Relaxed structures from a DFT study of CH2CCH2 adsorbed on Si-terminated IrSi(011) (axes b < a < c) precovered with 16.5 Si per nm²

They can include metastable forms and reference structures, such as a clean host or a free molecule. Learned potentials proposed many of the starting structures, and made any amorphous part.

A slab (C3H4Ir48Si74), relaxed in rev-vdW-DF2 with the first 48 atoms held:
129
Lattice="13.176 0 0 -5.5698 11.9409 0 0 0 27.5" pbc="T T F"
Si 6.923 2.416 6
Si -0.296 2.818 6
Si 2.237 5.401 6
Si 8.194 5.803 6
Si -2.449 8.386 6
Si 3.507 8.788 6
Si 6.04 11.371 6
Si -1.179 11.774 6
Ir 0.398 0.6 6.788
Ir 4.62 2.107 6.788
Ir 8.888 3.585 6.788
Ir -0.066 5.092 6.788
Ir 4.201 6.571 6.788
Ir 8.423 8.078 6.788
Ir -0.485 9.556 6.788
Ir 3.737 11.063 6.788
Ir 6.696 0.194 7.05
Ir 10.963 1.672 7.05
Ir 2.009 3.179 7.05
Ir 6.277 4.657 7.05
Ir -2.677 6.164 7.05
Ir 1.59 7.643 7.05
Ir 5.812 9.15 7.05
Ir -3.096 10.628 7.05
Si 2.703 0.961 7.837
Si 8.66 1.364 7.837
Si 11.193 3.947 7.837
Si 3.973 4.349 7.837
Si 6.506 6.932 7.837
Si -0.713 7.334 7.837
Si 1.82 9.917 7.837
Si 7.777 10.319 7.837
Si 12.434 0.724 8.916
Si 5.215 1.126 8.916
Si 7.747 3.709 8.916
Si 0.528 4.111 8.916
Si 3.061 6.694 8.916
Si 9.018 7.096 8.916
Si -1.625 9.68 8.916
Si 4.331 10.082 8.916
Ir 10.131 0.415 9.704
Ir 1.222 1.894 9.704
Ir 5.444 3.401 9.704
Ir 9.712 4.879 9.704
Ir 0.758 6.386 9.704
Ir 5.025 7.864 9.704
Ir -3.929 9.371 9.704
Ir 0.339 10.849 9.704
Ir 2.826 4.488 9.932
Ir 7.535 1.511 9.98
Ir -1.358 2.99 9.988
Ir 7.104 5.963 9.99
Ir -1.841 7.495 9.951
Ir 2.439 8.953 10.005
Ir 6.633 10.451 9.958
Ir -2.258 11.938 10
Si 3.47 2.306 10.706
Si 9.536 2.639 10.693
Si -1.16 5.281 10.65
Si 7.294 8.242 10.7
Si 0.177 8.591 10.705
Si 2.619 11.234 10.706
Si -4.553 11.591 10.725
Si 4.783 5.634 10.754
Si 0.103 1.954 11.841
Si 6.01 2.337 11.809
Si 8.522 4.921 11.828
Si 1.337 5.399 11.846
Si 3.835 7.932 11.838
Si -3.375 8.364 11.795
Si -0.862 10.877 11.828
Si 5.109 11.341 11.814
Ir -2.684 6.091 12.444
Ir 6.688 0.129 12.562
Ir 10.96 1.664 12.622
Ir 2.064 3.16 12.65
Ir 6.228 4.633 12.59
Ir 5.81 9.132 12.641
Ir -3.149 10.63 12.635
Ir 4.069 1.143 12.722
Ir 8.265 2.675 12.734
Ir -0.595 4.118 12.712
Ir 1.526 7.645 12.739
Ir -1.161 8.602 12.706
Ir 7.9 7.193 12.821
Ir 7.392 11.675 12.79
Ir 3.604 5.737 12.934
Ir 3.139 10.138 12.861
Si 8.983 0.54 13.553
Si 1.781 0.899 13.616
Si 4.366 3.405 13.556
Si 10.337 3.87 13.564
Si -0.443 6.414 13.593
Si 5.674 6.805 13.636
Si 8.146 9.472 13.589
Si 0.763 9.829 13.593
Si 9.644 6.508 14.688
Si 4.419 9.082 14.673
Si 11.526 0.896 14.824
Si 6.199 0.071 14.927
Si 0.391 3.706 14.881
Si 2.62 4.464 14.93
Si 6.284 10.491 14.926
Si 6.323 4.246 15.021
Si -1.969 8.284 15.031
Si -3.168 10.285 15.086
Si 4.16 1.263 15.2
Si 8.284 2.888 15.208
Si 3.639 6.817 15.193
Si 1.483 7.778 15.182
Si 7.581 7.433 15.354
Si 2.902 10.773 15.456
Si 2.094 0.496 15.949
Si 9.923 4.473 15.853
Si 9.383 0.898 16.033
Si -0.471 6.806 16.01
Si 4.391 3.367 16.14
Si 0.121 1.738 16.187
Si 5.773 6.246 16.187
Si 7.999 9.554 16.206
Si 0.751 9.927 16.152
Si -1.025 4.635 16.581
C -0.568 2.29 17.869
C -0.471 3.76 18.185
H 0.58 4.071 18.335
H 11.851 0.36 18.385
C 11.95 1.417 18.651
H -1.05 4.041 19.079
H 11.495 1.724 19.599

A slab (C3H4Ir48Si74), relaxed in rev-vdW-DF2 with the first 48 atoms held:
129
Lattice="13.176 0 0 -5.5698 11.9409 0 0 0 27.5" pbc="T T F"
Si 6.923 2.416 6
Si -0.296 2.818 6
Si 2.237 5.401 6
Si 8.194 5.803 6
Si -2.449 8.386 6
Si 3.507 8.788 6
Si 6.04 11.371 6
Si -1.179 11.774 6
Ir 0.398 0.6 6.788
Ir 4.62 2.107 6.788
Ir 8.888 3.585 6.788
Ir -0.066 5.092 6.788
Ir 4.201 6.571 6.788
Ir 8.423 8.078 6.788
Ir -0.485 9.556 6.788
Ir 3.737 11.063 6.788
Ir 6.696 0.194 7.05
Ir 10.963 1.672 7.05
Ir 2.009 3.179 7.05
Ir 6.277 4.657 7.05
Ir -2.677 6.164 7.05
Ir 1.59 7.643 7.05
Ir 5.812 9.15 7.05
Ir -3.096 10.628 7.05
Si 2.703 0.961 7.837
Si 8.66 1.364 7.837
Si 11.193 3.947 7.837
Si 3.973 4.349 7.837
Si 6.506 6.932 7.837
Si -0.713 7.334 7.837
Si 1.82 9.917 7.837
Si 7.777 10.319 7.837
Si 12.434 0.724 8.916
Si 5.215 1.126 8.916
Si 7.747 3.709 8.916
Si 0.528 4.111 8.916
Si 3.061 6.694 8.916
Si 9.018 7.096 8.916
Si -1.625 9.68 8.916
Si 4.331 10.082 8.916
Ir 10.131 0.415 9.704
Ir 1.222 1.894 9.704
Ir 5.444 3.401 9.704
Ir 9.712 4.879 9.704
Ir 0.758 6.386 9.704
Ir 5.025 7.864 9.704
Ir -3.929 9.371 9.704
Ir 0.339 10.849 9.704
Ir 2.826 4.488 9.935
Ir 7.534 1.51 9.98
Ir -1.358 2.989 9.986
Ir 7.104 5.963 9.99
Ir -1.841 7.495 9.951
Ir 2.44 8.954 10.007
Ir 6.633 10.451 9.958
Ir -2.257 11.939 10
Si -1.161 5.281 10.649
Si 3.469 2.306 10.708
Si 9.537 2.639 10.692
Si 7.294 8.242 10.701
Si 0.177 8.592 10.704
Si 2.619 11.234 10.709
Si -4.553 11.591 10.724
Si 4.783 5.635 10.754
Si 0.106 1.955 11.841
Si 6.01 2.337 11.809
Si 8.523 4.921 11.827
Si 1.338 5.399 11.847
Si 3.836 7.933 11.839
Si -3.374 8.364 11.796
Si -0.861 10.878 11.829
Si 5.11 11.341 11.814
Ir -2.684 6.091 12.446
Ir 6.688 0.131 12.567
Ir 10.963 1.665 12.622
Ir 6.228 4.633 12.588
Ir 5.81 9.132 12.642
Ir -3.148 10.63 12.633
Ir 4.069 1.145 12.724
Ir 8.265 2.674 12.732
Ir 2.061 3.161 12.661
Ir -0.595 4.121 12.708
Ir 1.527 7.647 12.737
Ir -1.16 8.602 12.706
Ir 7.901 7.194 12.821
Ir 7.394 11.674 12.788
Ir 3.605 5.737 12.935
Ir 3.141 10.142 12.866
Si 8.987 0.543 13.554
Si 1.78 0.897 13.619
Si 4.365 3.408 13.56
Si 10.338 3.869 13.559
Si -0.441 6.415 13.594
Si 5.675 6.804 13.637
Si 8.147 9.472 13.589
Si 0.762 9.83 13.594
Si 9.644 6.504 14.692
Si 4.423 9.079 14.675
Si 11.529 0.893 14.824
Si 6.197 0.07 14.93
Si 0.403 3.694 14.871
Si 2.625 4.47 14.946
Si 6.286 10.49 14.928
Si 6.325 4.245 15.019
Si -1.97 8.278 15.028
Si -3.162 10.284 15.082
Si 4.159 1.265 15.201
Si 8.284 2.885 15.206
Si 3.643 6.815 15.197
Si 1.489 7.778 15.178
Si 7.583 7.433 15.355
Si 2.898 10.761 15.456
Si 9.931 4.464 15.848
Si 2.097 0.493 15.953
Si 9.372 0.891 16.03
Si -0.464 6.815 16.015
Si 4.398 3.368 16.145
Si 0.121 1.728 16.195
Si 5.777 6.243 16.188
Si 8.005 9.555 16.205
Si 0.745 9.925 16.152
Si -1.01 4.644 16.567
C -0.509 2.265 17.944
H 11.61 1.943 18.003
C -0.391 3.757 18.099
H 0.052 1.722 18.723
C 0.299 4.36 19.081
H 0.404 5.446 19.129
H 0.789 3.782 19.871

A slab (Ir48Si74), relaxed in rev-vdW-DF2 with the first 48 atoms held:
122
Lattice="13.176 0 0 -5.5698 11.9409 0 0 0 27.5" pbc="T T F"
Si 6.923 2.416 6
Si -0.296 2.818 6
Si 2.237 5.401 6
Si 8.194 5.803 6
Si -2.449 8.386 6
Si 3.507 8.788 6
Si 6.04 11.371 6
Si -1.179 11.774 6
Ir 0.398 0.6 6.788
Ir 4.62 2.107 6.788
Ir 8.888 3.585 6.788
Ir -0.066 5.092 6.788
Ir 4.201 6.571 6.788
Ir 8.423 8.078 6.788
Ir -0.485 9.556 6.788
Ir 3.737 11.063 6.788
Ir 6.696 0.194 7.05
Ir 10.963 1.672 7.05
Ir 2.009 3.179 7.05
Ir 6.277 4.657 7.05
Ir -2.677 6.164 7.05
Ir 1.59 7.643 7.05
Ir 5.812 9.15 7.05
Ir -3.096 10.628 7.05
Si 2.703 0.961 7.837
Si 8.66 1.364 7.837
Si 11.193 3.947 7.837
Si 3.973 4.349 7.837
Si 6.506 6.932 7.837
Si -0.713 7.334 7.837
Si 1.82 9.917 7.837
Si 7.777 10.319 7.837
Si 12.434 0.724 8.916
Si 5.215 1.126 8.916
Si 7.747 3.709 8.916
Si 0.528 4.111 8.916
Si 3.061 6.694 8.916
Si 9.018 7.096 8.916
Si -1.625 9.68 8.916
Si 4.331 10.082 8.916
Ir 10.131 0.415 9.704
Ir 1.222 1.894 9.704
Ir 5.444 3.401 9.704
Ir 9.712 4.879 9.704
Ir 0.758 6.386 9.704
Ir 5.025 7.864 9.704
Ir -3.929 9.371 9.704
Ir 0.339 10.849 9.704
Ir 2.831 4.493 9.944
Ir 7.532 1.511 9.983
Ir -1.366 2.982 9.97
Ir 7.105 5.966 9.987
Ir -1.84 7.5 9.96
Ir 2.436 8.954 10.014
Ir 6.635 10.451 9.957
Ir -2.261 11.933 10.015
Si -1.169 5.287 10.626
Si 3.489 2.296 10.681
Si 9.532 2.647 10.684
Si 7.301 8.246 10.709
Si 0.173 8.591 10.732
Si 2.617 11.236 10.714
Si -4.552 11.579 10.745
Si 4.787 5.643 10.758
Si 0.083 1.95 11.812
Si 5.999 2.343 11.817
Si 8.524 4.935 11.825
Si 1.355 5.435 11.837
Si 3.85 7.956 11.846
Si -3.354 8.397 11.813
Si -0.859 10.883 11.842
Si 5.116 11.344 11.818
Ir -2.683 6.098 12.474
Ir 6.677 0.137 12.578
Ir 10.955 1.688 12.607
Ir 2.036 3.169 12.594
Ir 6.232 4.642 12.589
Ir 4.047 1.169 12.733
Ir 8.253 2.67 12.713
Ir -0.606 4.151 12.653
Ir 5.829 9.15 12.65
Ir -3.131 10.644 12.701
Ir 7.918 7.215 12.83
Ir 1.547 7.654 12.791
Ir -1.137 8.611 12.75
Ir 7.398 11.692 12.811
Ir 3.629 5.762 12.943
Ir 3.145 10.155 12.872
Si 8.987 0.552 13.561
Si 1.754 0.928 13.648
Si 4.352 3.43 13.567
Si 10.32 3.882 13.551
Si -0.428 6.402 13.59
Si 5.697 6.823 13.64
Si 8.163 9.488 13.628
Si 0.776 9.84 13.615
Si 0.674 3.603 14.612
Si 9.648 6.506 14.717
Si 4.469 9.16 14.685
Si 11.528 1.003 14.845
Si 6.205 0.072 14.945
Si 6.342 4.271 15.019
Si 2.728 4.603 15.029
Si 6.337 10.579 14.974
Si -1.903 8.208 15.112
Si -3.09 10.269 15.141
Si 4.159 1.264 15.223
Si 8.269 2.88 15.176
Si 3.678 6.907 15.211
Si 1.462 7.737 15.237
Si 7.603 7.465 15.366
Si 2.879 10.771 15.491
Si 9.87 4.466 15.884
Si 2.078 0.531 15.986
Si 9.366 0.906 16.027
Si -0.433 6.564 16.02
Si 4.447 3.37 16.148
Si 0.078 2.024 16.223
Si 5.8 6.273 16.188
Si 8.046 9.575 16.227
Si 0.725 9.908 16.169
Si -1.027 4.261 16.331
